DFT results

Formula & Symmetry & Case & Theory & Remark & Result \\
\hline
Ti$_{5}$Ru$_{7}$Sb$_{3}$ & R3m, #160 & - & r2SCAN meta-GGA & the magnetic order is undecided & maximum local magnetic moment 0.08 μB; spontaneous magnetization 0.02 T; abs((N_↑ − N_↓)/(N_↑ + N_↓)) at E$_{F}$ 46 % \\
BiCu$_{2}$O$_{3}$ & I4/mmm, #139 & - & r²SCAN+rVV10 & - & cell volume per atom 12.6 Å^3/atom \\
Co$_{5}$Pd$_{3}$ & P4/nmm, #129 & - & r2SCAN meta-GGA & - & cell volume per atom 12.5 Å^3/atom \\
Ca$_{3}$MgFe$_{4}$Sn$_{12}$ & P4$_{2}$/mmc, #131 & - & r2SCAN meta-GGA & - & shear modulus 28 GPa; E 73 GPa \\
AgAs$_{15}$O$_{40}$ & C2, #5 & - & r2SCAN meta-GGA & - & cell volume per atom 12.5 Å^3/atom \\
MgRu2Se5 & Cmc21 & - & PET-MAD, harmonic, on a structure that the potential relaxed and DFT didn't & - & MLIP-predicted lowest ω$_{opt}$(Γ) (< 0 if imaginary) 21 cm-1; highest zone-centre mode wavenumber from an ML force field neglecting LO/TO splitting 344 cm-1; phonon ω$_{min}$ over cell-doubling q (ML potential, < 0 if imaginary) -46 cm-1; most negative phonon frequency (MLIP, 0 if no imaginary modes) -46 cm-1; phonon ω$_{max}$ (MLIP) 344 cm-1 \\
VSiO$_{3}$ & C2/c, #15 & (22$\bar{1}$) facet & r²SCAN+U & - & surface energy σ 1.26 J/m^2 \\
Li2CoO2 & P42/nmc & element: Li & r²SCAN+U & - & mean Li–host binding energy 3.08 eV; V$_{avg}$ for 100% Li extraction 3.08 V; volume change upon lithium uptake relative to the lithium-free structure 25.2 %; energy of the fully Li-extracted structure relative to competing phases 228 meV atom⁻¹ \\
Mg$_{2}$Au & Pnma, #62 & - & r2SCAN meta-GGA & - & theoretical E$_{g}$ 0.00 eV \\
MnCoAl2 & I4/mmm & - & r2SCAN meta-GGA & - & compression modulus 140 GPa \\
Cd$_{4}$O(OH)$_{3}$Cl$_{3}$ & C2/m, #12 & - & HSE06 hybrid DFT & - & theoretical smallest direct gap 1.91 eV; bandgap calculated with spin–orbit coupling (SOC) 1.90 eV \\
CrV$_{2}$O$_{7}$ & C2/c, #15 & (53$\bar{1}$) facet & r2SCAN meta-GGA & - & surface energy σ 0.52 J/m^2 \\
Tl$_{2}$Se & P31m, #157 & - & HSE06+D3 & - & theoretical E$_{g}$ 1.10 eV \\
MgAl2Se4 & I-4 & - & r2SCAN meta-GGA & - & cell volume per atom 25.6 Å^3/atom \\
RbAg(NO$_{3}$)F & Pnn2, #34 & (100) facet & r2SCAN meta-GGA & - & surface energy σ 0.26 J/m^2 \\
LaMn$_{2}$SnBi$_{5}$ & P2$_{1}$/m, #11 & - & r²SCAN+rVV10 & the magnetic order is undecided & magnetic moment per atom 0.00 μB per atom \\